Calculated properties

Within r2SCAN+rVV10 shifted to the HSE06 gap, CsAg2SnCl8 (P-1) is found to have a 589 nm refractive index along an indicatrix axis inclined at 14° to b of 0.69, a principal refractive index at 589 nm (axis inclined 30° to c) of 1.83 and a n (λ = 589 nm, E at 27° to a) of 1.86.
CrPt₂Si₃ (Pmc2₁) was studied in DFT (r2SCAN), where its minimum Pt–Si interatomic distance equals 2.38 angstrom and its minimum Cr–Si interatomic distance equals 2.44 angstrom.
CH₄FrN₃ (Pnma) was studied in r2SCAN+rVV10, where its minimum N–H interatomic distance equals 1.02 angstrom, its minimum C–N interatomic distance equals 1.34 angstrom and its minimum Fr–C interatomic distance equals 3.32 angstrom.
K₅LaO₄ (Immm) was studied in DFT (r2SCAN), where its electron mass parallel to the c-axis equals 0.51 m_0, its electron effective mass along b equals 0.55 m_0 and its conduction-band effective mass along a equals 0.56 m_0.
Ca₂MgN₂ (P2₁/c) was studied in DFT (r2SCAN), where its average QTAIM atomic volume of Ca equals 13.6 Å^3, its average QTAIM atomic volume of Mg equals 5.6 Å^3 and its average QTAIM atomic volume of N equals 22.8 Å^3.
Al₄Pt₂Sc (Pnma) was studied in DFT (r2SCAN), where its heat of formation equals -0.99 eV atom⁻¹.
ZnPd(NH₃)₄(C₂O₄)₂·4H₂O (I222) was studied in r2SCAN+rVV10, where its CBM effective mass equals 11.00 m_0.
O₂PTi₃ (P-3m1) was studied in DFT (r2SCAN), where its N_3d(EF) of Ti in states/(eV·Ti atom) equals 0.86, its N_3p(EF) of P in states/(eV·P atom) equals 0.11 and its N_2p(EF) of O in states/(eV·O atom) equals 0.079.
Within r2SCAN+rVV10, LiPaPdTe₃ (P2₁/m) is found to have a heat of formation of -0.92 eV atom⁻¹.
Within DFT (r2SCAN), Sc2(SeO3)3 (P63/m) is found to have a Sc-site Vzz of 0.069 ×10²¹ V/m², an asymmetry parameter of the electric field gradient at Sc of 0.00, a Sc NQCC (absolute value) of 0.368 MHz, a maximum scandium nuclear quadrupole resonance (NQR) frequency of 0.079 MHz, a Se-site Vzz of -36.7 ×10²¹ V/m² and an asymmetry parameter of the electric field gradient at Se of 0.01.
Within r2SCAN+U+rVV10, Cl₄KMnNa (P2₁/m) is found to have an E_above_hull of 79 meV atom⁻¹ and a density of 2.31 g/cc.
Within r2SCAN+rVV10 shifted to the HSE06 gap, LiTlHPO3 (C2) is found to have a b-axis refractive index at 589 nm of 1.88, a n (λ = 589 nm, E at 12° to a) of 1.90 and a principal refractive index at 589 nm (axis inclined 12° to c) of 1.92.